DFT results

We ran r2SCAN+D3(BJ) on Rb2LiRhH6 (space group P-3m1, #164) and found that its CBM effective mass is 1.11 mₑ.

When PtS$_{2}$Se$_{2}$Sn (space group No. 8) is calculated with DFT-LDA, the CBM effective mass is 0.38 mₑ.

We ran r2SCAN+D3(BJ) on BiInTeS2 (space group Pm) (remark: doubtful) and found that its CBM effective mass is 0.30 mₑ.

When Na$_{2}$PS$_{4}$Tl (space group No. 121) is calculated with SOGGA (remark: doubtful), the CBM effective mass is 1.28 mₑ.

We ran DFT (PBEsol) on K2TlInAu4I8 (space group P222) (remark: doubtful) and found that its CBM effective mass is 0.72 mₑ.

When Ag$_{2}$Ba$_{2}$InS$_{2}$Se$_{4}$Y (space group No. 12) is calculated with HSE06 hybrid DFT, the CBM effective mass is 0.24 mₑ.

When ClRhTe (space group No. 12) is calculated with rVV10, the CBM effective mass is 0.44 mₑ.

When Al$_{3}$GaN$_{7}$Y$_{3}$ (space group No. 8) is calculated with mBJ, the CBM effective mass is 0.42 mₑ.

We ran DFT (PBEsol) on AuClRb$_{2}$ (space group No. 166) and found that its CBM effective mass is 0.42 mₑ.

We ran r2SCAN+D3(BJ) on ordered WS$_{1.5}$Te$_{0.5}$ (space group No. 8) and found that its CBM effective mass is 0.50 mₑ.

When K$_{2}$Na$_{2}$O$_{4}$Th (space group No. 12) is calculated with DFT (PBEsol), the CBM effective mass is 0.57 mₑ.

We ran DFT (PBEsol) on AgAu$_{3}$Hg$_{4}$S$_{4}$ (space group No. 2) and found that its CBM effective mass is 0.21 mₑ.

When AsFr$_{4}$HgP (space group No. 11) is calculated with r2SCAN meta-GGA, the CBM effective mass is 0.24 mₑ.

When HgSe$_{3}$Zn$_{2}$ (space group No. 9) is calculated with DFT (PBEsol), the CBM effective mass is 0.04 mₑ.

We ran r2SCAN meta-GGA on Br$_{6}$CaCsIn (space group No. 149) and found that its CBM effective mass is 0.81 mₑ.

When BeSiTe$_{4}$Tl$_{2}$ (space group No. 121) is calculated with DFT-LDA, the CBM effective mass is 0.36 mₑ.

We ran r2SCAN+D3(BJ)-ATM on BeS$_{2}$Se$_{2}$Zn$_{3}$ (space group No. 160) and found that its CBM effective mass is 0.20 mₑ.

When a two-dimensional (2D) nanosheet of S$_{4}$SnZr (space group No. 12) (1 layer) is calculated with HISS, the CBM effective mass is 0.83 mₑ.

We ran r2SCAN+D3(BJ) on Br$_{2}$Cd (space group No. 166) and found that its CBM effective mass is 0.29 mₑ.

We ran HISS on BNaO$_{4}$Ti (space group No. 82) and found that its CBM effective mass is 3.13 mₑ.

When AlLuMgO$_{4}$ (space group No. 160) is calculated with r2SCAN+D3(BJ), the CBM effective mass is 0.39 mₑ.

We ran DFT (PBEsol) on Na$_{2}$S$_{3}$SbScSe (space group No. 6) and found that its CBM effective mass is 0.73 mₑ.

When CdCs$_{2}$Pb (space group No. 63) is calculated with DFT (PBEsol) (remark: doubtful: the gap is so narrow that the bands may be inverted), the CBM effective mass is 0.37 mₑ.

When C$_{4}$GaO$_{4}$Sc$_{3}$Y$_{4}$ (space group No. 6) is calculated with r2SCAN meta-GGA, the CBM effective mass is 0.49 mₑ.